Calculated properties

| Crystal | Symmetry | System | Method | Remark | Result |
|---|---|---|---|---|---|
| K2SnHfSe4 | Imma | - | HSE06 | doubtful: it includes the strain energy of another functional's geometry | energy relative to the P2/m order with 46% unlike pairs 19.41 meV/atom |
| triclinic Tl2GeSe3 | #2 | (001) plane strained biaxially by +1.5% | PBEsol | - | mean electron effective mass 0.49 m_e |
| Co2PdSe4 | P-1 | P-1 order | HSE06 | doubtful: it includes the strain energy of another functional's geometry | formation energy -0.2 eV/atom |
| tetragonal TaPd | #129 | under uniaxial strain of +2% in the [100] direction, other dimensions fixed | PET-OMat-S (machine-learned potential) | - | energy relative to the unstrained cell 4.678 meV/atom; uniaxial stress, positive in tension 4.364 GPa |
| hexagonal Hf3Sn | #194 | - | r²SCAN | - | density of states within about 0.2 eV of the Fermi level 0.686 states/eV per atom |
| rhombohedral TaIr3O8 | #148 | - | PBEsol | - | calculated band gap 0.0 eV |
| tetragonal Sr4In3AuN4 | #107 | (001) plane strained biaxially by +1.5% | r²SCAN | - | lattice constant a 5.454 Å; lattice constant c 16.61 Å; density 6.372 g/cm³; mean distance to the nearest neighbour 2.236 Å; shortest distance from Au to its first shell of neighbours 2.091 Å; longest distance from Au to its first shell of neighbours 2.091 Å |
| triclinic Ba4Cu2Au | #2 | ordered, space group P-1 | r²SCAN | - | density 5.326 g/cm³; mean distance to the nearest neighbour 2.912 Å; lattice constant a 8.061 Å; lattice constant b 8.264 Å; lattice constant c 9.721 Å |
| Ca4PSe2Cl | I4/mmm | - | HSE06 | - | calculated smallest direct gap 2.484 eV; shear modulus (Hill average) 31.42 GPa; Young's modulus (Hill average) 76.64 GPa; elastic constant C11 111.6 GPa; elastic constant C12 20.75 GPa; elastic constant C13 20.07 GPa |
| trigonal Fe2In3 | #164 | - | WC | - | volume 19 Å³/atom |
| hexagonal RbTe | #189 | at a pressure of 1 GPa | HSE06 | - | calculated band gap 1.1 eV |
| tetragonal KHCl2 | #140 | - | HSE06 | - | calculated band gap 7.0 eV |
| tetragonal FeRh4AuGa2 | #123 | - | PBEsol+DMFT | - | largest lasting moment of a d shell in the paramagnet 2.997 μB; largest instantaneous moment of a d shell 3.130 μB |
| Ta2Mn3Al | Cmmm | +1.2% biaxial strain in the (001) plane | r²SCAN | - | density of states within about 0.2 eV of the Fermi level 0.473 states/eV per atom; spin polarisation near the Fermi level -82.84 %; largest spin moment on one atom 1.109 μB |
| tetragonal Zr2N2O | #139 | (100) plane strained biaxially by +1% | HSE06 | - | calculated smallest direct gap 3.038 eV |
| cubic ordered In0.5Ga0.5As | #227 | - | r²SCAN | - | density 6.632 g/cm³; mean distance to the nearest neighbour 2.718 Å; lattice constant a 11.02 Å |
| orthorhombic MnFe4Pt3Pd4 | #47 | at the lattice parameters of MnFe4Pt3Ni4 | r²SCAN | - | density of states within about 0.4 eV of the Fermi level 0.608 states/eV per atom; spin polarisation near the Fermi level -48.90 %; shear modulus (Hill average) 109.9 GPa; Young's modulus (Hill average) 295.9 GPa; largest spin moment on one atom 3.876 μB; Poisson's ratio (Hill average) 0.346 |
| orthorhombic WZrSe4 | #35 | - | r2SCAN+rVV10 | - | formation energy -0.9 eV/atom |
| rhombohedral BaPb3 | #166 | (0001) plane strained biaxially by +1.6% | optB88-vdW | - | density of states within about 0.4 eV of the Fermi level 0.540 states/eV per atom; energy relative to the unstrained cell 3.039 meV/atom; mean in-plane stress, positive in tension 0.789 GPa |
| trigonal B4P2AsSb | #156 | - | WC | doubtful: the gap is so narrow that the bands may be crossed or inverted | calculated smallest direct gap 1.029 eV |
| stannite-type Cu2HgSiTe4 | - | at a pressure of 2 GPa | HSE06 | - | calculated band gap 0.9 eV |
| orthorhombic NiIrSn8 | #21 | - | r²SCAN | - | volume 23 Å³/atom |
| tetragonal Zn2GeTe4 | #121 | - | PBEsol+D3(BJ) | doubtful: it includes the strain energy of another functional's geometry | formation energy -0.1 eV/atom |
| trigonal Ga5Al3TeSe7 | #156 | - | PET-OMat-S+D3(BJ) (machine-learned potential) | - | lowest optical phonon at the zone centre (negative if imaginary) 10.98 cm⁻¹ |